PET-MAD-S 1.6 (machine-learned potential) gives Ba2Zn2AsSbF2 [P4mm] (-0.5% uniaxial strain along [100]) a volume of 23 Å³ per atom.
PET-OMat-S (machine-learned potential) predicts that Mg6GeO8 [Fm-3m] has a volume of 10 Å³ per atom.
SevenNet-0 (machine-learned potential) predicts that Al2Ge2O7 [C2/m] has a lowest optical phonon at the zone centre (negative if imaginary) of -102.0 cm⁻¹.
r2SCAN+D3(BJ)-ATM predicts that Mg2 Pd3 Sb1 [P-3m1] has a volume of 16 Å³ per atom.
r2SCAN+D3(BJ) gives Ba1 In2 Sb1 [P4mm] a calculated band gap of 0.0 eV.
r2SCAN meta-GGA gives MgCdSSe [R3m] a formation energy of -1.2 eV per atom.
HSE06 hybrid DFT gives Pb2MgSSe2 [Imm2] a calculated smallest direct gap of 1.672 eV.
WC predicts that Ga1 Sn1 [C2/m] has a calculated band gap of 0.0 eV.
HSE06 hybrid DFT gives Lu1 Ni2 Si2 [I4/mmm] (+1% strain applied along the [100] axis) a calculated band gap of 0.0 eV.
DFT (PBEsol) predicts that Ag1 Au1 Cl4 Zn1 [I-4] has a volume of 26 Å³ per atom.
PET-MAD-S 1.6 (machine-learned potential) predicts that Mg2 Si1 Te4 [I-42m] has a formation energy of -0.6 eV per atom.
r2SCAN meta-GGA predicts that Hg1 K1 P1 Sr1 [F-43m] has a hole mass (harmonic mean over directions) of 0.274 m_e.
r2SCAN meta-GGA predicts that Pb4SnTe5 [R-3m] (-1% biaxial strain in the (0001) plane) has a calculated band gap of 0.7 eV. Measurements on Pb0.8Sn0.2Te (alloy, Fm-3m) find a band gap of 0.21 eV (300 K, p-type, electrolyte contact, near-surface region, capacitance-voltage extrapolation).
rVV10 gives Ca2AsPS6 [R3] (+1% biaxial strain in the (0001) plane) an energy relative to the unstrained cell of 1.279 meV/atom and a mean in-plane stress, positive in tension of 0.835 GPa.
MVS predicts that K2 Nb1 O6 Sn1 [Fm-3m] has a density of states within about 0.2 eV of the Fermi level of 0.505 states/eV per atom.
PET-OMAD-S (machine-learned potential) gives Na2 Se4 Sn1 Zr1 [P2/m] a lowest optical phonon at the zone centre (negative if imaginary) of 58.26 cm⁻¹.
vdW-DF-cx predicts that cubic distrontium silicide [Fm-3m] (-1.6% biaxial strain parallel to (001)) has an energy relative to the unstrained cell of 4.383 meV/atom and a mean in-plane stress, positive in tension of -1.264 GPa.
HSE06 hybrid DFT gives Cu2 Na1 P1 Se4 [I-42m] a formation energy of -0.5 eV per atom.
r2SCAN+SOC predicts that Cd1 Cl6 Cs1 Ga1 [P312] (remark: doubtful) has a hole mass (harmonic mean over directions) of 7.590 m_e.
r2SCAN meta-GGA gives Hf1 N2 Zn1 [I-42d] a calculated band gap of 2.6 eV.
PBEsol+DMFT predicts that In1 Rh1 Sn1 [Ima2] has a calculated band gap of 0.0 eV.
PET-OMat-S (machine-learned potential) gives Ge2 Ti2 Y1 [I4/mmm] an elastic constant C44 of 62.43 GPa, a Poisson's ratio (Hill average) of 0.284, a longitudinal speed of sound in a polycrystal of 5.307 km/s, a transverse speed of sound in a polycrystal of 2.914 km/s and an elastic Debye temperature of 360.4 K.
DFT (PBEsol) gives K2 Li1 Na1 O4 Zn2 [Cm] (remark: without LO-TO splitting) a highest zone-center phonon of 586 cm⁻¹.
LAK predicts that rucklidgeite (PbBi2Te4) (remark: doubtful: it includes the strain energy of another functional's geometry) has a formation energy of -0.2 eV per atom. Experimentally, PbBi2Te4 (R-3m) has a formation enthalpy of -150 kJ/mol.